First-principles data

PET-MAD-S 1.6 (machine-learned potential) gives cubic MgInNb6 intermetallic [Pm-3] (1/1 superlattice) a formation energy of 0.1 eV atom⁻¹. PBE+D3(BJ) gives HfZrS2TeSe [Pm] (2 + 2 superlattice) a formation energy of -1.4 eV atom⁻¹. PET-MAD-S 1.6+D3(BJ) (machine-learned potential) gives a sheet of SnSb2Se2Te2 a formation energy of -0.2 eV atom⁻¹. DFT (PBE) predicts that hexagonal aluminum vanadate [P63mc] has a formation energy of -2.7 eV atom⁻¹. DFT (PBEsol) predicts that tetragonal MgGeAsP [P-4] (2/2 superlattice) has a formation energy of -0.3 eV atom⁻¹. rVV10 gives rhombohedral Bi2Au2PNCl2 [R3m] (1/1 superlattice) a formation energy of 0.2 eV atom⁻¹. rev-vdW-DF2 gives trigonal ReTiS2TeSe [P3m1] (1/1 superlattice) a formation energy of -0.6 eV atom⁻¹. DFT (PBE) predicts that tetragonal Hf3Ti intermetallic [P4/mmm] has a formation energy of 0.1 eV atom⁻¹. SevenNet-0 (machine-learned potential) predicts that tetragonal NiPtFe2 intermetallic [P4/mmm] (2/2 superlattice) has a formation energy of -0.1 eV atom⁻¹. DFT (PBEsol) gives Zr2NiPtGe2 [P-4m2] (2 + 2 superlattice) a formation energy of -0.9 eV atom⁻¹. DFT (PBE) gives RuFe2 [Fmmm] a formation energy of 0.2 eV atom⁻¹. PBE+D3(BJ) predicts that a freestanding sheet of TiSSe has a formation energy of -1.2 eV atom⁻¹.